Calculated properties

Pb2HfSnO6 (I4/m)
functional: HSE06@PBE
calculated minimum direct band gap: 3.552 eV

C (Fd-3m), +4.5% uniaxial strain along [001]
functional: PBE
remark: without LO-TO splitting
highest-frequency Γ mode without LO–TO splitting: 1253 cm-1
experiment: unstrained C (diamond, Fd-3m): highest zone-centre phonon 1331 cm⁻¹ (Raman)